HfSnS4 in P-3m1 by rev-vdW-DF2 → orientationally averaged effective hole mass (harmonic average) 0.894 m_e
NbW₃S₃Se₅ in P3m1, No. 156, at 1 GPa by rev-vdW-DF2 → V/N 19 Å³/atom